Calculated properties

compound  system  theory  new C-P bond length in the product [Å]  new Cl-In bond length in the product [Å]
bare InP(111)A-(2×2)  reaction CCl4(g) → CCl3* + Cl* (dissociative adsorption; CCl3 goes to the P atom and Cl to the In atom) at two bonded surface atoms (bare In and bare P), periodic surface cell, 1.80 nm²  r2SCAN+rVV10  1.92  2.41